Pb2TeS (R-3m, rhombohedral) | r2SCAN+rVV10 | density 7.93 g/cm³ | energy above competing phases 22 meV/atom | cohesive energy 3.48 eV/atom
Fe5Ga3Ge2 (P4/mmm, tetragonal) | DFT (r2SCAN) | density 7.83 g/cm³ | energy above competing phases 176 meV/atom | cohesive energy 3.88 eV/atom | states at Fermi level 0.40 per eV per atom